Ge–Ge bond scission by HF2⁻ in water for the germanium model cluster GeH(GeH3)(OH)–GeH3, explicit solvation by 3 extra waters, 1 molar etchant, direct channel, not via an adduct by ωB97M-V/SMD//B3LYP-D4 (remark: this method missed its lab check) -> electronic energy of the reactant complex relative to the isolated reactants -42.4 kJ mol⁻¹, electronic energy of the first transition state relative to the separated reactants (Ge-F forms and Ge-Ge breaks) 55.6 kJ/mol, ΔEel(INT, bond cleaved, new group on the central atom) vs. separated reactants 57.0 kJ mol⁻¹, ΔE_elec of transition state TS2 (2-fold H transfer) vs. separated reactants 76.3 kJ mol⁻¹, electronic energy change from the isolated reactants to the product complex -53.7 kJ mol⁻¹
monoclinic HfO2 (space group P21/c), S on O's site, charge +1, spin 1/2, on the O site with 3 Hf at a mean 2.08 Å, about C1 symmetry by r2SCAN on HSE06 geometries (remark: this charge is never the stable one) -> sum of Hf atomic spin populations 0.02 electrons, sum of O atomic spin populations 0.45 electrons, sum of S atomic spin populations 0.53 electrons
aqueous cleavage of the Si-H bond of Si(OSiH3)3-H (a cluster model of silicon's native oxide) by water (helped by ethylenediamine), plus 3 explicit H2O, etchant conc. 1 M, proceeding associatively by ωB97M-V/SMD//B3LYP-D4 (remark: this method missed its lab check; the change with temperature is unreliable) -> maximum Gibbs energy rise from the reactants or any minimum to a later transition state at 80 °C 80.0 kJ mol⁻¹, common logarithm of the transition-state theory (TST) rate per bond per second in 1 molar etchant at 80 °C 1.0
Nb3In (space group Pm-3n, No. 223), structure optimized with r2SCAN by r²SCAN (remark: the lattice has imaginary phonons at 295 K in one or more functionals) -> Sharvin conductance per unit area through the (001) plane 0.826 ×10¹⁵ S/m², Sharvin conductance per unit area through the (110) plane 0.869 ×10¹⁵ S/m², Sharvin conductance per unit area through the (111) plane 0.885 ×10¹⁵ S/m²
Na2Si2O5 (amorphous), reaction Na-O + H2O → Na-OH + H-O of one molecule with one Na-O bond, one 2.48 Å bond, chosen for its low-lying saddle point, between the attacked Na (bonded to 4 O) and the leaving O (bonded to 1 Si and 3 Na, at 96°, 120° and 121° to the bond) by r2SCAN+rVV10 (remark: not checked against measurements; a learned potential made the glass; other bonds change too; the search is unsure in glasses with a metal; includes a lasting rearrangement of the glass) -> energy of the pre-reaction complex relative to the gas-phase molecule and the bare glass -1.26 eV
gas-phase dissociative ionization e⁻ + SnCp(OH) → Sn(OH)⁺ + Cp + 2 e⁻ by r2SCAN-D4//ωB97X-D3(BJ) (remark: not checked against measurements) -> Eth (thermochemical, 0 K) 9.40 eV
alpha-quartz silicon dioxide, Ga_Si-H_i complex, spin-polarized, total moment 1 μB at charge state -1 and 0 μB at charge state -2, not the lowest-energy structure but a metastable one at charge state -2 by HSE06 (remark: it has rearranged away from the named sites; one charge is never the lowest (negative U); the pair isn't bound at some charges; such energies were too low in their lab check) -> vertical excitation energy from the defect level to the CBM, initial charge state -2 3.50 eV, vertical optical emission energy, defect to valence band, charge -2 before capture 4.32 eV
fcc Cu(111) / Ca-terminated CrB-type CaSi(010) junction, listed bottom to top, 6:2 surface-cell match, strain ≤ 1.9%, close-packed rows parallel by r²SCAN (remark: an idealized interface; a lower structure may exist) -> net Bader charge of the lower Cu normalized to interface area -3.6 e/nm², net areal Bader charge of the upper CaSi layer 3.6 e/nm²
initially bare bixbyite Y2O3(111), after replacing 0.5 O per nm² by 2 Cl each, 1.94 nm² cell by HSE06//r2SCAN+rVV10 -> vacuum-referenced VBM of the slab's upper half -6.81 eV, local LUMO energy in the slab's upper half (vacuum level as zero) -2.04 eV
V_O–2F complex near the a-Al2O3/bixbyite In2O3(001) interface, depth in a-Al2O3 = 5.2 Å, relative to interface 1 by HSE06 (remark: one site in one model; the defect moves or rebonds away from this site; not checked against measurements) -> binding energy (positive if bound) relative to 2 separate atoms of interstitial F 5.2 Å into the amorphous Al2O3 (Fermi level at the CBM of bixbyite In2O3) 3.15 eV
reaction Mo(C6H6)* → Mo(cyclo[CCHCHCHCHCH])* + H* on Mo(110) by harmonic transition-state theory on rev-vdW-DF2 (remark: this method missed its lab check on barriers) -> log10 of the forward rate coefficient in s⁻¹ at 200 °C 5.3, log10 of the forward rate coefficient in s⁻¹ at 300 °C 6.7, log10 of the forward rate coefficient in s⁻¹ at 400 °C 7.8, base-10 logarithm of the per-site reverse rate constant in s⁻¹ at 300 °C and unit coverages 2.5
the gas-phase dissociative ionization e⁻ + isoprene → CH3C(CH2)CHCH + H⁺ + 2 e⁻, parent molecule: 2-methyl-1,3-butadiene by CCSD(T)//ωB97X-D3(BJ) -> Eth (thermochemical, 0 K) 18.33 eV
amorphous InGaZnO4 of low density (5.53 g/cm³), Zn atom (bonded to 5 O; 3.57 Å from the defect) at an O vacancy holding one H (charge -1; as H on metal; the missing O was bonded to 2 In and 1 Zn; nearest metals In at 2.0 Å, In at 2.1 Å, Zn at 2.7 Å, Zn at 3.5 Å and In at 3.6 Å) by r²SCAN (remark: not checked against measurements; a learned potential made the glass; it may ionize in a larger cell; metals trap two of the electrons, and in HSE06 such forms are almost never as stable as charge +1; without the cell's charged background, about 0.2 eV higher per unit of positive charge; with the core hole its sign may differ) -> initial-state contribution to the Zn 1s binding energy shift from the average over Zn atoms in the defect-free film 0.11 eV, ΔEB(Zn 1s, initial state) with respect to the same site in the defect-free cell 0.10 eV
hydroxylated MgO(111), with 13.1 bridging OH per nm², band of the symmetric Hf-Cl stretch of Cl bonded to Hf (mixed with the motion of the slab's own bonds; one mode per cell) at the reacting site after the step O-H* + HfCl4 → O-HfCl3* + HCl, 0.9 nm² cell by r2SCAN+rVV10 (remark: the product may have lower forms) -> mean bond distance of the stretching bonds 2.409 Å, axial component of the bond's Cartesian interatomic force constant 9.1 eV/Å²
(N_O + F) near the a-SiO2/a-InGaZnO4 interface (model 2), depth in a-InGaZnO4 = 1.5 Å, relative to interface 1 by r²SCAN (remark: one site in one model; the glass itself may hold the carrier; includes a wider rearrangement of the stack; an unsure charge correction; the same calculation in HSE06 missed its lab check) -> (+3/+2) charge transition level above the VBM of amorphous InGaZnO4 0.03 eV
GaAs (space group F-43m), As on Ga's site at the As core of the 90° Shockley partial, Burgers vector 1/6⟨112⟩, line along ⟨110⟩, glide plane (111), core structure: glide set, with the double-period reconstruction, one defect per 16.0 Å of line by r²SCAN (remark: not checked against measurements; includes the potential of a charged line, which depends on the cell) -> ε(0/-1) − E_VBM,bulk at the core 0.33 eV, ε(-1/-2) − E_VBM,bulk at the core 0.42 eV